With TASK, we obtain for a C vacancy near the SiO2/4H-SiC(1-100) interface (1.2 Å into the 4H-SiC from interface 2, at a site bonded to 4 Si) (remark: one site in one model; shallow levels aren't counted; the carrier is trapped on other atoms nearby; involves a charge that breaks a bond of the interface's own) a thermodynamically stable charge state with EF at the 4H-SiC valence band maximum of 2 e and a stable charge state at the CBM of 4H-SiC of -2 e.